First-principles data

With ωB97X-D3(BJ), we obtain for gaseous Mo(CO)4(PMe3) (name: tetracarbonyl(trimethylphosphine)molybdenum) a Hirshfeld partial charge on molybdenum of 0.21 e, a Hirshfeld q_min(CO ligand) of -0.18 e, a most positive Hirshfeld fragment charge of any coordinated CO of -0.08 e and a Hirshfeld charge on the trimethylphosphine ligand of 0.23 e.
Calculations on gaseous Mo(CO)4(SMe2) (name: tetracarbonyl(dimethyl sulfide)molybdenum) with ωB97X-D3(BJ) yield a Hirshfeld partial charge on molybdenum of 0.23 e, a Hirshfeld q_min(CO ligand) of -0.18 e, a most positive Hirshfeld fragment charge of any coordinated CO of -0.08 e and a Hirshfeld charge on the dimethyl sulfide ligand of 0.23 e.
Calculations on gaseous Mo(cod)(CO)2⁺ (doublet, cation of: dicarbonyl(1,5-cyclooctadiene)molybdenum) with ωB97X-D3(BJ) yield a Hirshfeld partial charge on molybdenum of 0.57 e, a Hirshfeld charge on the 1,5-cyclooctadiene ligand of 0.34 e, a Hirshfeld q_min(CO ligand) of -0.02 e, a most positive Hirshfeld fragment charge of any coordinated CO of 0.11 e, a Mo Hirshfeld spin population of 0.81 and a Hirshfeld spin population on the 1,5-cyclooctadiene ligand of 0.06.
With ωB97X-D3(BJ), we obtain for gaseous Mo(EtCp)(CO)2 (name: dicarbonyl(ethylcyclopentadienyl)molybdenum) a Hirshfeld partial charge on molybdenum of 0.38 e, a net charge on the EtCp moiety from Hirshfeld population analysis of -0.05 e, a Hirshfeld partial charge on each coordinated CO of -0.16 e, a Mo Hirshfeld spin population of 0.72, a Hirshfeld spin population on the ethylcyclopentadienyl ligand of 0.09 and a Hirshfeld α − β electron population per carbonyl ligand of 0.09.
With ωB97X-D3(BJ), we obtain for gaseous MoI (name: molybdenum monoiodide) a Hirshfeld partial charge on molybdenum of 0.29 e, a Hirshfeld partial charge on iodine of -0.29 e, a Mo Hirshfeld spin population of 4.85 and an I Hirshfeld spin population of 0.15.
Calculations on gaseous MoCp2F2⁺ (doublet, cation of: bis(cyclopentadienyl)difluoromolybdenum) with ωB97X-D3(BJ) yield a Hirshfeld partial charge on molybdenum of 0.75 e, a least positive Hirshfeld charge on one cyclopentadienyl ligand of 0.38 e, a most positive Hirshfeld charge on one cyclopentadienyl ligand of 0.39 e, a Hirshfeld net atomic charge on each fluorine of -0.26 e, a Mo Hirshfeld spin population of 0.79 and a lowest Hirshfeld spin population on one cyclopentadienyl ligand of 0.02.
Calculations on gaseous MoCl(NCMe)⁺ (quintet, cation of: (acetonitrile)chloromolybdenum) with ωB97X-D3(BJ) yield a Hirshfeld partial charge on molybdenum of 0.79 e, a Hirshfeld partial charge on chlorine of -0.14 e, a Hirshfeld charge on the acetonitrile ligand of 0.36 e, a Mo Hirshfeld spin population of 3.67, a Cl Hirshfeld spin population of 0.17 and a Hirshfeld spin population on the acetonitrile ligand of 0.15.
Calculations on gaseous MoClBr4⁺ (singlet, cation of: tetrabromochloromolybdenum) with ωB97X-D3(BJ) (remark: a ground state's spin is unsure) yield a Hirshfeld partial charge on molybdenum of 0.66 e, a Hirshfeld partial charge on chlorine of -0.01 e, a lowest Br Hirshfeld atomic charge of 0.06 e and a highest net charge on an individual bromine atom from Hirshfeld population analysis of 0.17 e.
Calculations on gaseous MoH4⁺ (quartet, rearranged, cation of: molybdenum tetrahydride) with ωB97X-D3(BJ) yield a Hirshfeld partial charge on molybdenum of 0.93 e, a lowest H Hirshfeld atomic charge of -0.06 e, a highest net charge on an individual hydrogen atom from Hirshfeld population analysis of 0.10 e, a Mo Hirshfeld spin population of 2.90, a minimum Hirshfeld atomic spin population ρs(H) of 0.01 and a highest H Hirshfeld spin population of 0.05.
With ωB97X-D3(BJ), we obtain for gaseous Mo(C4H6)(CO)3⁺ (doublet, cation of: (butadiene)tricarbonylmolybdenum) a Hirshfeld partial charge on molybdenum of 0.46 e, a Hirshfeld charge on the butadiene ligand of 0.29 e, a Hirshfeld q_min(CO ligand) of 0.07 e, a most positive Hirshfeld fragment charge of any coordinated CO of 0.09 e, a Mo Hirshfeld spin population of 0.70 and a Hirshfeld spin population on the butadiene ligand of 0.05.
With ωB97X-D3(BJ), we obtain for gaseous Mo(PhEt)(CO)2 (name: dicarbonyl(ethylbenzene)molybdenum) a Hirshfeld partial charge on molybdenum of 0.32 e, a Hirshfeld charge on the ethylbenzene ligand of -0.01 e and a Hirshfeld partial charge on each coordinated CO of -0.16 e.
Calculations on gaseous Mo(MeCp) (name: (methylcyclopentadienyl)molybdenum) with ωB97X-D3(BJ) yield a Hirshfeld partial charge on molybdenum of 0.18 e, a Hirshfeld (stockholder) charge of the MeCp moiety of -0.18 e, a Mo Hirshfeld spin population of 4.63 and an integrated Hirshfeld spin density on the methylcyclopentadienyl ligand of 0.37.